First-principles data

nitrided SiO2 on Si0.75Ge0.25(110) strained to Si, O atom (bonded to 2 Si at 1.62 Å with an angle of 153°; 5.3 Å into the amorphous SiO2 from the interface) in a stack
functional: PBEsol ΔSCF on HSE06 geometries
remark: atoms' shifts narrowly missed their lab check; one small model of the interface
E_B − ⟨E_B⟩ for O 1s (average taken inside the amorphous SiO₂): 0.01 eV
O 1s BE shift due to initial-state effects, relative to the average BE inside the a-SiO₂ layer: 0.12 eV
final-state term of ΔE_B(O 1s) relative to the mean line inside the a-SiO₂: -0.11 eV

chlorinated monoclinic HfO2(-111), with 2.3 terminal Cl and 6.9 bridging Cl per nm², etch step *HfCl3 + *O + HF(g) + HF(g) → *HfCl3-F + *O-H + HF(g) (HF splitting its H-F bond over HfCl3 and O, with a second HF as the proton's relay), 1.31 nm² cell
functional: r2SCAN+rVV10
remark: includes the strain of a crowded layer
transition-state Bader charge of the reacting O atom: -1.36 e
transition-state Bader charge of the reacting Hf atom: 2.68 e

GaN (gallium mononitride), diffusion of the Fe_Ga-Vac_Ga complex, path: the lowest for long-range travel within one plane, charge -3
functional: HSE06 hybrid DFT
remark: a rival form or path lies close; not checked against measurements
migration volume (positive if pressure raises the barrier): -3.0 Å^3

4H-SiC (P63mc), interstitial Fe, 4H polytype, charge 0, spin 1, about C3v symmetry, nucleus: Si with 4 C at 1.87 to 1.94 Å and 1 Fe at 2.33 Å, 2.33 Å from the atom with the most spin, mean of 3 alike
functional: HSE06 hybrid DFT
Voronoi spin population of the atom: -0.005 electrons
integrated p spin density inside the atomic PAW sphere: 0.005 electrons
integrated d spin density inside the atomic PAW sphere: -0.004 electrons

the gas-phase ion-pair formation e⁻ + GeCl3(OAc) → GeCl2(OAc)⁺ + Cl⁻ + e⁻
functional: ωB97M-V//ωB97X-D3(BJ)
remark: not checked against measurements
thermochemical threshold E_th(0 K): 7.33 eV

subsurface interstitial F under the Si-terminated CoSi2(111) surface, the most weakly bound atom of an adsorbed layer of 4.0 F atoms/nm² (2 per cell), with the others left on the surface, most stable site up to 2.58 Å deep
functional: r2SCAN+rVV10 on rescaled rev-vdW-DF2 geometries
remark: the same calculation in rev-vdW-DF2 missed its lab check on pure metals; the thin clean slab is slightly more stable with its upper planes slid; metastable, as a structure with a displaced host atom lies lower
ΔE vs. F(ads): 3.69 eV

Co native oxide surface model: wurtzite CoO(0001), 5.7 OH/nm², all bridging, inhibitor layer of (dimethylamino)trimethylsilane (bound by SiMe3(NMe2) + H* → SiC3H9* + C2H7N), A = 1.40 nm², θ = 0.7 molecules nm⁻²
functional: r2SCAN+rVV10
remark: this layer may not form
highest occupied Kohn-Sham eigenvalue of the slab, measured from the vacuum level: -4.14 eV
slab CBM vs. vacuum: -3.21 eV

t-ZrO₂ (100) slab in vacuum (P42/nmc, 8 cation layers), indexed with a = 3.6 Å, b = 3.6 Å, c = 5.2 Å, coverage of 1 HF per 37 Å² on each surface
functional: PBEsol on r2SCAN+rVV10 geometries
remark: not checked against measurements; sensitive to the arrangement of H
absolute difference in E_vac between the top and bottom surfaces: 0.00 eV